Computed values

Calculations on a (0001) film of Ir2In3 (about 11 Å thick, with Ga for the outermost In) with v2-sregTM yield a workfunction of 4.90 eV.
Calculations on the MoNiCu2 (110) surface (P4mm, #99) (5.5 Å film) with HSE12s yield a workfunction of 4.23 eV.
With TM, we obtain for the (010) surface of TiW2NbO8 (Imm2) (10.3 Å film) a workfunction of 4.16 eV.
Calculations on a (100)-cut slab of Ni5Ge (about 11 Å thick, with Pt for the outermost Ni) with HISS (remark: doubtful) yield a workfunction of 4.94 eV.
With DFT (PBEsol), we obtain for the Hf3Mn2Fe (101) surface (P4/mmm, #123) (11.8 Å film) a workfunction of 3.40 eV.
With DFT (PBEsol), we obtain for the (11-20) surface of Sc2ZrN2 (R-3m) (9.6 Å film) a workfunction of 3.04 eV.
Calculations on the Ta2NbW3 (010) surface (Cmmm, #65) (6.8 Å film) with HSE06 hybrid DFT yield a workfunction of 4.87 eV.
Calculations on a (110)-cut slab of ErZn (about 7 Å thick, with La for the outermost Er) with r2SCAN meta-GGA yield a workfunction of 3.04 eV.
With DFT (PBEsol), we obtain for the Mg2LaY2 (001) surface (Cmcm, #63) (11.0 Å film) a workfunction of 3.44 eV.
Calculations on the Co3Zn2Ge2 (0001) surface (R-3m, #166) (12.9 Å film) with TASK yield a workfunction of 3.81 eV.
With WC, we obtain for the Mg4ZrZn5 (110) surface (P4/mmm, #123) (6.8 Å film) a workfunction of 4.02 eV.
With HSE06 hybrid DFT, we obtain for a (100)-cut slab of InBiS2 (about 12 Å thick (on the ordered crystal's own axes), with Te for the outermost S) (remark: doubtful) a workfunction of 4.36 eV.
With TM, we obtain for the (001) surface of Mo3Zn2N (P4132) (10.1 Å film) a workfunction of 4.34 eV.
With r2SCAN meta-GGA, we obtain for a (100)-cut slab of SrIrNiSb2 (about 11 Å thick (on the ordered crystal's own axes), with Rh for the outermost Ir) a workfunction of 3.95 eV.
With r2SCAN+rVV10, we obtain for the Ca2Cu2Sn (100) surface (C2/c, #15) (14.1 Å film) a workfunction of 2.60 eV.
With r2SCAN meta-GGA, we obtain for the Ba2Au6ZnGa (10-10) surface (R-3m, #166) (7.9 Å film) a workfunction of 3.73 eV.